Within DFT (PBEsol), the zirconium molybdenum titanium silicide ZrMo<sub>2</sub>TiSi<sub>4</sub> (Pmm2) is found to have a mean atomic volume of 15 Å3/atom.
Within PET-OMat-S (machine-learned potential), LiMg (P-6m2) is found to have a formation energy of 0.0 eV atom⁻¹.
TiNbRu2 (P4/mmm) was studied in DFT (PBE), where its formation energy equals -0.5 eV atom⁻¹.
Within DFT (r2SCAN), ordered Na<sub>0.5</sub>Li<sub>0.5</sub>Se (P-3m1) is found to have a ρ<sub>calc</sub> of 3.456 g cm⁻³, a nearest-neighbor distance averaged over all atoms of 2.661 Å, a lattice constant a of 4.440 Å and a c of 21.15 Å.
A 2D form of GeSb<sub>2</sub>SeTe<sub>3</sub> was studied in DFT (PBEsol) (remark: doubtful), where its ionization energy equals 5.0 eV.
Within DFT (r2SCAN), ordered Sn<sub>0.5</sub>Si<sub>0.5</sub>O<sub>2</sub> (R-3m) (4 GPa) (remark: doubtful) is found to have a hole effective mass (harmonic mean over directions) of 3.771 mₑ.
A sheet of SnGeBi4Te8 (+2% uniaxial strain in its plane, at right angles to a shortest lattice vector, other dimensions held) was studied in optB86b-vdW (remark: doubtful: the gap is so narrow that the bands may be crossed or inverted), where its calculated electronic band gap equals 0.1 eV.
Within DFT (PBEsol), a 2D form of In<sub>4</sub>Ga<sub>2</sub>Se<sub>5</sub>S (remark: doubtful) is found to have an E<sub>vac</sub> − E<sub>CBM</sub> of 4.3 eV.
In the lab, ZnS (F-43m) shows a bulk modulus of 77.6 GPa (zincblende). sphalerite (ZnS) was studied in optB88-vdW, where its bulk modulus K equals 71 GPa.
Li2O (Fm-3m) (+1.6% biaxial strain in the (111) plane) was studied in rigid-ion Morse (force field), where its elastic strain energy equals 2.959 meV atom⁻¹ and its average of the two in-plane principal stresses (tension taken as positive) equals 3.505 GPa.
Within PET-OMAD-S+D3(BJ) (machine-learned potential), ordered Hf<sub>0.5</sub>Zr<sub>0.5</sub>Se<sub>2</sub> (P-3m1) (applied [1-100]–[11-20] shear of +1.2%) (remark: without LO-TO splitting) is found to have a highest optical phonon frequency at Γ of 271 cm^-1.
Within DFT-LDA, SnSi<sub>3</sub>CGe<sub>3</sub> (Cm) (remark: doubtful: it includes the strain energy of another functional's geometry) is found to have a formation energy of 0.2 eV atom⁻¹.
GeSiC2 (R3m) (+1% biaxial strain in the (11-20) plane) was studied in DFT (PBEsol), where its elastic strain energy equals 3.391 meV atom⁻¹ and its average of the two in-plane principal stresses (tension taken as positive) equals 4.929 GPa.
wurtzite BeO (P6<sub>3</sub>mc) was studied in DFT (PBEsol) (remark: doubtful: it includes the strain energy of another functional's geometry), where its E − E(P42/mnm) equals -18.78 meV atom⁻¹.
ordered Sn<sub>0.5</sub>Si<sub>0.5</sub>C (P-4m2) was studied in DFT (PBE), where its wavenumber of the lowest-lying optical phonon at the Brillouin zone centre (negative if imaginary) equals 237.2 cm^-1.
rhombohedral B12C2Zn (No. 166) was studied in DFT (PBE) (remark: doubtful: it includes the strain energy of another functional's geometry), where its formation energy equals 0.0 eV atom⁻¹.